{"compound": "CaNiSi2", "system": "(11-20) film, about 8 Å thick (on the ordered crystal's own axes)", "method": "HSE03+SOC", "calculated band-gap energy [eV]": 0.00}
{"compound": "SnSTe", "space_group": "No. 74", "system": "neutral Te vacancy (V_Te), 36-atom supercell, referenced to the pure elements", "method": "GGA-PBEsol", "defect formation energy [eV]": 0.66}
{"compound": "Mg3In", "space_group": "No. 194", "system": "neutral antisite Mg on the In sublattice (Mg_In), 24-site supercell, μ_In at the In-rich limit", "method": "SevenNet-0 (machine-learned potential)", "defect formation energy [eV]": 0.42}
{"compound": "U2Ni3Al", "space_group": "No. 194", "method": "GGA-PBEsol", "lattice constant a [Å]": 5.143, "c-axis lattice parameter [Å]": 7.627, "density [g/cm3]": 12.91, "average distance from each atom to its closest neighbor [Å]": 2.507, "minimum interatomic distance [Å]": 2.447}
{"compound": "(111)-oriented caesium hexachloroosmate surface", "space_group": "No. 225", "system": "11.7 Å thick layer", "method": "PBEsol+SOC", "largest on-site spin moment [μB]": 1.079, "magnitude of the largest atomic orbital magnetic moment [μB]": 0.371}
{"compound": "Cs2CuNiAs2", "space_group": "No. 1", "method": "HSE", "remark": "doubtful: it includes the strain energy of another functional's geometry", "ΔH_mix relative to CsCuAs (C2/m) and CsNiAs (C2/m) [meV/atom]": 16.48}
{"compound": "(110)-oriented CrIrGa2 surface", "space_group": "No. 225", "system": "6.4 Å thick layer", "method": "PBEsol+DMFT", "largest lasting magnetic moment of any d shell in the paramagnetic regime [μB]": 3.875, "largest instantaneous d-shell magnetic moment [μB]": 4.038}
{"compound": "andalusite (Al2SiO5)", "system": "As at the Si position (As_Si), 1 out of 4", "method": "GGA-PBEsol", "remark": "doubtful", "calculated largest eigenvalue gap in the neighborhood of the Fermi level [eV]": 2.089, "observed": "undoped Al2SiO5 (andalusite, Pnnm): band gap = 9.2 eV (300 K, normal-incidence specular reflectance)"}
{"compound": "(100)-oriented Ca2CdAsBi surface", "space_group": "No. 36", "system": "6.7 Å thick layer", "method": "HISS+SOC", "ionization energy [eV]": 4.04}
{"compound": "ilmenite nickel titanate", "space_group": "No. 148", "method": "optPBE-vdW", "remark": "not the ground state", "largest on-site spin moment [μB]": 1.518, "observed": "ordered moment = 2.2 μB (trigonal, for Ni, 4.2 K)"}
{"compound": "(10-10)-oriented MgCuAs surface", "space_group": "No. 186", "system": "17.7 Å thick layer", "method": "DFT-LDA", "E_vac − EF [eV]": 4.76}
{"compound": "Cs2SnBr2Cl2I2", "space_group": "No. 69", "method": "DFT-LDA", "conduction-band effective mass [m_e]": 0.59}
{"compound": "Mo8C3P", "space_group": "P422", "method": "AM05", "DOS within ~0.4 eV of EF [states/eV per atom]": 0.683}
{"compound": "SnTe2", "space_group": "P-3m1", "system": "(0001) surface, 11.4 Å film", "method": "MS-PBEl", "E_vac − EF [eV]": 4.82}
{"compound": "Ti5Ge2Sb", "space_group": "I4/mcm", "system": "neutral Sb vacancy, 32-atom cell", "method": "GGA-PBEsol", "DOS within ~0.4 eV of EF [states/eV per atom]": 1.135}
{"compound": "ordered Ge3.5Si2.5C", "space_group": "No. 160", "system": "Sn at the Ge position (Sn_Ge) (site 7 of 7), 1 out of 21", "method": "GAM", "remark": "doubtful: it includes the strain energy of another functional's geometry", "energy of substitution [eV]": 0.92}
{"compound": "(10-10)-oriented Ti6CuTe2 surface", "space_group": "No. 189", "system": "18.3 Å thick layer", "method": "PET-MAD-S 1.6 (machine-learned potential)", "E_surf [J m⁻²]": 1.41}
{"compound": "Ba2Ir3O9", "space_group": "No. 197", "method": "HSE", "formation energy [eV per atom]": -1.36}
{"compound": "K3InBr4", "space_group": "I4/mmm", "method": "PET-OMAD-S (machine-learned potential)", "Voigt–Reuss–Hill shear modulus [GPa]": 7.38, "VRH-averaged elastic modulus E [GPa]": 19.25, "second-order elastic constant C11 [GPa]": 38.64, "second-order elastic constant C12 [GPa]": 5.56, "second-order elastic constant C13 [GPa]": 5.48, "second-order elastic constant C33 [GPa]": 37.80}
{"compound": "HfNb2Ge", "system": "slab cut parallel to the (001) plane, around 8 Å in thickness, indices relative to the ordered structure's axes, outermost Nb exchanged for Ta", "method": "HSE", "calculated band-gap energy [eV]": 0.00}
{"compound": "(311)-oriented Rh3Ga surface", "space_group": "No. 221", "system": "11.4 Å thick layer", "method": "AM05", "remark": "doubtful: it includes the strain energy of another functional's geometry", "E_surf [J m⁻²]": 2.26}
{"compound": "Rh3Co4", "space_group": "R-3m", "system": "(11-20) surface, 5.2 Å film", "method": "r²SCAN", "E_surf [J m⁻²]": 2.30}
{"compound": "Cs5AgBr4", "space_group": "No. 139", "system": "K at the Cs position (K_Cs) (next to 6 Br), 20% K substitution", "method": "HSE", "calculated largest eigenvalue gap in the neighborhood of the Fermi level [eV]": 1.964, "calculated occupied-unoccupied gap [eV]": 1.964}
{"compound": "HfSn4SSe9", "system": "As substituting for Se (site 2 of 9) in a sheet, 1 in 18", "method": "r²SCAN", "remark": "doubtful", "E_vac − EF [eV]": 6.03}